SevenNet-0 (machine-learned potential) run on LiTaRuSi (space group F-43m, no. 216) (remark: without LO-TO splitting) finished: ω_max(Γ) = 413 cm-1
PBEsol run on MoPt2Ag (space group P4/mmm) (remark: without LO-TO splitting) finished: ω_max(Γ) = 239 cm-1
r²SCAN run on RhCo₃ (space group P6₃/mmc, no. 194) (remark: without LO-TO splitting) finished: ω_max(Γ) = 274 cm-1
MACE-MPA-0+D3(BJ) (machine-learned potential) run on RbAg₂Cl₃ (space group Immm, no. 71) (remark: without LO-TO splitting) finished: ω_max(Γ) = 216 cm-1
PET-MAD-S 1.6+D3(BJ) (machine-learned potential) run on NaH₂I (space group P2₁/m, no. 11) (remark: doubtful; without LO-TO splitting) finished: ω_max(Γ) = 4362 cm-1
PBEsol run on K₃H₂F (space group Immm, no. 71) (remark: without LO-TO splitting) finished: ω_max(Γ) = 689 cm-1
MEAM (force field) run on Pt3Cu2 (space group P-3m1) (remark: without LO-TO splitting) finished: ω_max(Γ) = 168 cm-1
PET-OMat-S (machine-learned potential) run on PbCdSn2Te4 (space group C2/m) (remark: without LO-TO splitting) finished: ω_max(Γ) = 109 cm-1